{"compound": "a-Ge14Sb53Se33 (at.%)", "method": "r2SCAN+rVV10", "remark": "a learned potential made the glass", "specific heat capacity in the harmonic approximation at 100 K [J/(g K)]": 0.190, "specific heat capacity in the harmonic approximation at 150 K [J/(g K)]": 0.218, "specific heat capacity in the harmonic approximation at 200 K [J/(g K)]": 0.230, "specific heat capacity in the harmonic approximation at 250 K [J/(g K)]": 0.236, "specific heat capacity in the harmonic approximation at room temperature [J/(g K)]": 0.239, "specific heat capacity in the harmonic approximation at 400 K [J/(g K)]": 0.243}
{"compound": "amorphous Si71H19O10 at 2.207 g/cm³", "method": "r2SCAN+rVV10", "remark": "a learned potential made the glass", "specific heat capacity in the harmonic approximation at 500 K [J/(g K)]": 0.952, "specific heat capacity in the harmonic approximation at 600 K [J/(g K)]": 0.992}
{"compound": "a-(ZrO2)0.494(La2O3)0.235(BaO)0.185(GeO2)0.086", "method": "r2SCAN+rVV10", "remark": "a learned potential made the glass", "specific heat capacity in the harmonic approximation at 500 K [J/(g K)]": 0.431, "specific heat capacity in the harmonic approximation at 600 K [J/(g K)]": 0.442}
{"compound": "a-Sb33Te35Se32 (at.%)", "method": "r2SCAN+rVV10", "remark": "a learned potential made the glass", "specific heat capacity in the harmonic approximation at 100 K [J/(g K)]": 0.184, "specific heat capacity in the harmonic approximation at 150 K [J/(g K)]": 0.205, "specific heat capacity in the harmonic approximation at 200 K [J/(g K)]": 0.214, "specific heat capacity in the harmonic approximation at 250 K [J/(g K)]": 0.218, "specific heat capacity in the harmonic approximation at room temperature [J/(g K)]": 0.221, "specific heat capacity in the harmonic approximation at 400 K [J/(g K)]": 0.223}
{"compound": "a-(SnO2)0.68(ZnO)0.14(HfO2)0.12(GeO2)0.06", "method": "r2SCAN+rVV10", "remark": "a learned potential made the glass", "specific heat capacity in the harmonic approximation at 100 K [J/(g K)]": 0.155, "specific heat capacity in the harmonic approximation at 150 K [J/(g K)]": 0.231, "specific heat capacity in the harmonic approximation at 200 K [J/(g K)]": 0.291, "specific heat capacity in the harmonic approximation at 250 K [J/(g K)]": 0.337, "specific heat capacity in the harmonic approximation at room temperature [J/(g K)]": 0.370, "specific heat capacity in the harmonic approximation at 400 K [J/(g K)]": 0.413}
{"compound": "a-N55Si45 (3.016 g/cm3)", "method": "r2SCAN+rVV10", "remark": "a learned potential made the glass", "specific heat capacity in the harmonic approximation at 500 K [J/(g K)]": 0.957, "specific heat capacity in the harmonic approximation at 600 K [J/(g K)]": 1.03}
{"compound": "W59Mo31B10 amorphous alloy (at.%)", "method": "r2SCAN meta-GGA", "remark": "a learned potential made the glass; some cells are partly ordered", "specific heat capacity in the harmonic approximation at 500 K [J/(g K)]": 0.173, "specific heat capacity in the harmonic approximation at 600 K [J/(g K)]": 0.175}
{"compound": "a-Si77H12N11 (2.251 g/cm3)", "method": "r2SCAN+rVV10", "remark": "a learned potential made the glass", "specific heat capacity in the harmonic approximation at 100 K [J/(g K)]": 0.290, "specific heat capacity in the harmonic approximation at 150 K [J/(g K)]": 0.464, "specific heat capacity in the harmonic approximation at 200 K [J/(g K)]": 0.598, "specific heat capacity in the harmonic approximation at 250 K [J/(g K)]": 0.696, "specific heat capacity in the harmonic approximation at room temperature [J/(g K)]": 0.768, "specific heat capacity in the harmonic approximation at 400 K [J/(g K)]": 0.860}
{"compound": "a-Ge21Se79 (at.%)", "method": "r2SCAN+rVV10", "remark": "a learned potential made the glass", "specific heat capacity in the harmonic approximation at 100 K [J/(g K)]": 0.219, "specific heat capacity in the harmonic approximation at 150 K [J/(g K)]": 0.262, "specific heat capacity in the harmonic approximation at 200 K [J/(g K)]": 0.284, "specific heat capacity in the harmonic approximation at 250 K [J/(g K)]": 0.296, "specific heat capacity in the harmonic approximation at room temperature [J/(g K)]": 0.303, "specific heat capacity in the harmonic approximation at 400 K [J/(g K)]": 0.311}
{"compound": "a-B58Si42 (2.279 g/cm3)", "method": "r2SCAN+rVV10", "remark": "a learned potential made the glass", "specific heat capacity in the harmonic approximation at 100 K [J/(g K)]": 0.259, "specific heat capacity in the harmonic approximation at 150 K [J/(g K)]": 0.464, "specific heat capacity in the harmonic approximation at 200 K [J/(g K)]": 0.643, "specific heat capacity in the harmonic approximation at 250 K [J/(g K)]": 0.788, "specific heat capacity in the harmonic approximation at room temperature [J/(g K)]": 0.902, "specific heat capacity in the harmonic approximation at 400 K [J/(g K)]": 1.06}
{"compound": "a-SnO2–Ga2O3–In2O3 (60.1 mol% SnO2, 25.2 mol% Ga2O3, 14.7 mol% In2O3)", "method": "r2SCAN+rVV10", "remark": "a learned potential made the glass", "specific heat capacity in the harmonic approximation at 100 K [J/(g K)]": 0.169, "specific heat capacity in the harmonic approximation at 150 K [J/(g K)]": 0.251, "specific heat capacity in the harmonic approximation at 200 K [J/(g K)]": 0.316, "specific heat capacity in the harmonic approximation at 250 K [J/(g K)]": 0.365, "specific heat capacity in the harmonic approximation at room temperature [J/(g K)]": 0.401, "specific heat capacity in the harmonic approximation at 400 K [J/(g K)]": 0.447}
{"compound": "a-Ga27Ge5Se68 (at.%)", "method": "r2SCAN+rVV10", "remark": "a learned potential made the glass", "specific heat capacity in the harmonic approximation at 500 K [J/(g K)]": 0.321, "specific heat capacity in the harmonic approximation at 600 K [J/(g K)]": 0.323}
{"compound": "a-(SiO2)0.559(CaO)0.324(B2O3)0.117", "method": "r2SCAN+rVV10", "remark": "a learned potential made the glass", "specific heat capacity in the harmonic approximation at 500 K [J/(g K)]": 0.965, "specific heat capacity in the harmonic approximation at 600 K [J/(g K)]": 1.02}
{"compound": "Y₀.₆₅Zr₀.₁₉Hf₀.₁Ta₀.₀₆O₁.₇ glass", "method": "r2SCAN+rVV10", "remark": "a learned potential made the glass", "specific heat capacity in the harmonic approximation at 500 K [J/(g K)]": 0.468, "specific heat capacity in the harmonic approximation at 600 K [J/(g K)]": 0.481}
{"compound": "a-(ZnO)0.632(SnO2)0.332(Al2O3)0.036", "method": "r2SCAN+rVV10", "remark": "a learned potential made the glass", "specific heat capacity in the harmonic approximation at 500 K [J/(g K)]": 0.523, "specific heat capacity in the harmonic approximation at 600 K [J/(g K)]": 0.539}
{"compound": "Fe69W5Si15B11 amorphous alloy (at.%)", "method": "r2SCAN meta-GGA", "remark": "a learned potential made the glass", "specific heat capacity in the harmonic approximation at 100 K [J/(g K)]": 0.215, "specific heat capacity in the harmonic approximation at 150 K [J/(g K)]": 0.302, "specific heat capacity in the harmonic approximation at 200 K [J/(g K)]": 0.355, "specific heat capacity in the harmonic approximation at 250 K [J/(g K)]": 0.386, "specific heat capacity in the harmonic approximation at room temperature [J/(g K)]": 0.407, "specific heat capacity in the harmonic approximation at 400 K [J/(g K)]": 0.430}